Computed values

Formula, Space group, Method, Result, experiment
Mn3Si6Ta2Zr, "Immm, orthorhombic", PBE, net magnetization 0.29 Bohr magnetons per atom, -
zinc-blende boron phosphide, -, PET-MAD-S 1.6 (machine-learned potential), H_V (empirical estimate) 23.52 GPa; longitudinal wave velocity of the polycrystalline aggregate 11.27 km/s; polycrystalline shear wave velocity 7.248 km/s; θ_D from elastic constants 1044 K, "Knoop hardness 3200 kgf/mm² (cubic, 298 K), Debye temperature 985 K"